Simulation summary

crystal  space group  case  functional  remark  result
monoclinic Sr₂N₂Cl  C2/c  neutral Cl-on-N antisite (Cl_{N}), 30 atoms per supercell  r2SCAN+D3(BJ)-ATM  -  density of states N(E) averaged over approximately EF ± 0.4 eV 0.277 states/eV per atom
tetragonal TaNi₁₄Zn  P4/mmm  neutral O interstitial (Oᵢ), 32 atoms per supercell  GGA-PBEsol  -  density of states N(E) averaged over approximately EF ± 0.4 eV 1.315 states/eV per atom; near-EF spin polarization -38.15 %; net magnetic moment of the simulation cell (spin only) 9.4 Bohr magnetons; maximum atom-resolved spin moment 0.642 Bohr magnetons
rhombohedral HfNb₄MoN₆  R3  -  DFT-LDA  -  density of states N(E) averaged over approximately EF ± 0.4 eV 0.225 states/eV per atom
tetragonal HfCuGe₂  P4/nmm  -  AM05  -  density of states N(E) averaged over approximately EF ± 0.4 eV 0.361 states/eV per atom
HfNi7As2  I4/mmm  neutral Hf vacancy, 50-atom cell  r²SCAN  -  density of states N(E) averaged over approximately EF ± 0.4 eV 0.507 states/eV per atom
L12 NbIr₃  -  -  r2SCAN-L  -  density of states N(E) averaged over approximately EF ± 0.4 eV 0.435 states/eV per atom
tetragonal NbVAl₂  P4/mmm  -  r2SCAN+SOC  -  density of states N(E) averaged over approximately EF ± 0.4 eV 0.617 states/eV per atom
tetragonal Nb₃Au₂  I4/mmm  Lu substitutional on Nb (Lu_{Nb}) (next to 5 Au and 9 Nb), on 1 of 15 sublattice sites  HSE  -  density of states N(E) averaged over approximately EF ± 0.4 eV 0.521 states/eV per atom
cubic perovskite SrFeO3  Pm-3m  neutral Fe vacancy, 35-atom cell  GGA-PBEsol  -  density of states N(E) averaged over approximately EF ± 0.4 eV 0.213 states/eV per atom; near-EF spin polarization -17.37 %; net magnetic moment of the simulation cell (spin only) 19.96 Bohr magnetons; maximum atom-resolved spin moment 2.379 Bohr magnetons
rhombohedral WSiC₂  R3m  neutral C vacancy (V_{C}) (4-fold site), 28 atoms per supercell  DFT-LDA  -  density of states N(E) averaged over approximately EF ± 0.4 eV 0.403 states/eV per atom
monoclinic Ta₃WSe₈  Cm  neutral Se vacancy (V_{Se}) (site 4 of 8), 36 atoms per supercell  optB88-vdW  -  density of states N(E) averaged over approximately EF ± 0.4 eV 0.354 states/eV per atom
tetragonal Pd₇SnP₂Te₂  I4/mmm  Cl substitutional on Te (Cl_{Te}), on 1 of 4 sublattice sites  r²SCAN  doubtful: the average over energy may be far from the value at the Fermi level itself, and can even change the other way  density of states N(E) averaged over approximately EF ± 0.4 eV 0.383 states/eV per atom